When the (110) surface of Zn3MnS4 in I-42m is calculated with DFT (r2SCAN), the surface energy σ is 0.57 J/m².
We ran DFT (r2SCAN) on the (110) facet of β-B2O3 and found that its surface energy σ is 0.63 J/m². Measurements on B2O3 (phase not stated) find a mean surface energy of 0.096 J/m² (solid).